Simulation summary

[PBE+D3(BJ)] NbMo3S7Se (P3m1, #156): E_form = -1.01 eV/atom
[PBE] YScGaN3 (P3m1, #156) (remark: doubtful: it includes the strain energy of another functional's geometry): E_form = -1.14 eV/atom
[PET-MAD-S 1.6+D3(BJ) (machine-learned potential)] GaAl4Sb5 (Imm2, #44): E_form = -0.22 eV/atom
[r2SCAN] HfZr3O8 (Amm2, #38) (remark: doubtful: it includes the strain energy of another functional's geometry): E_form = -3.80 eV/atom
[MACE-MPA-0+D3(BJ) (machine-learned potential)] GaScO3 (Cm, #8): E_form = -2.84 eV/atom
[LDA] HgZnSe2 (P3m1, #156): E_form = -0.39 eV/atom
[PBE+D3] ZnSn3 (P6_3/mmc, #194): E_form = 0.11 eV/atom
[PBE] Y5Co5Ga (Cmcm, #63): E_form = -0.30 eV/atom
[PBEsol] CdMn4P4S (I4/mmm, #139): E_form = 0.01 eV/atom
[r²SCAN+rVV10] La5LuO9 (P3m1, #156) (remark: doubtful: it includes the strain energy of another functional's geometry): E_form = -3.79 eV/atom
[r2SCAN] Ba2Hf7Se16 (R-3, #148) (remark: doubtful: it includes the strain energy of another functional's geometry): E_form = -1.57 eV/atom
[PET-MAD-S 1.6 (machine-learned potential)] AlB6N4P3 (Cm, #8) (remark: doubtful: it relaxed to a cell whose proportions differ from the given one's by over 8%): E_form = -0.49 eV/atom
[LDA] NbRuO4 (Cmmm, #65): E_form = -2.17 eV/atom
[PBEsol] Hf2CN (R-3m): E_form = -1.54 eV/atom
[SevenNet-0 (machine-learned potential)] AlGaZnO4 (Imma, #74): E_form = -2.23 eV/atom
[SevenNet-0 (machine-learned potential)] Li2PbMgP2O8 (P-3, #147): E_form = -2.35 eV/atom
[PBE] chalcopyrite silver gallium diselenide (I-42d, #122): E_form = -0.45 eV/atom; vs expt.: formation enthalpy = -239.4 kJ/mol (298 K, EMF)
[PET-OMat-S (machine-learned potential)] Cd4P6ICl (C2, #5): E_form = -0.33 eV/atom
[PBE+U] LaV5O12 (R-3m, #166): E_form = -2.44 eV/atom
[PET-OMat-S (machine-learned potential)] La2Mg3Cd5 (Amm2, #38): E_form = -0.19 eV/atom
[PET-MAD-S 1.6 (machine-learned potential)] cubic boron monoarsenide: E_form = -0.10 eV/atom
[PET-OMat-S (machine-learned potential)] HfZrNbN3 (P-3m1), P-3m1 order with 0% unlike pairs: E_form = -1.52 eV/atom
[vdW-DF-cx] Ni3Au3Sn2 (Amm2, #38): E_form = 0.07 eV/atom
[PET-OMat-S (machine-learned potential)] GePb2 (I-4m2, #119): E_form = 0.27 eV/atom